Simulation summary

Crystal  Functional  Remark  log10 of an upper bound on the high-pressure rate constant in s⁻¹ at 200 °C  log10 of an upper bound on the high-pressure rate constant in s⁻¹ at 300 °C  log10 of an upper bound on the high-pressure rate constant in s⁻¹ at 400 °C
the gas-phase reaction [AlCl2(OMe)]2 → 2 AlCl2(OMe)  a collision-limit estimate on ωB97M(2)//PBE0-D3(BJ)  not checked against measurements  -11.0  -5.5  -1.6
gas-phase reaction Ge(iPr)4 → Ge(iPr)3 + iPr  a collision-limit estimate on ωB97M-V//PBE0-D3(BJ)  not checked against measurements  -11.4  -5.7  -1.7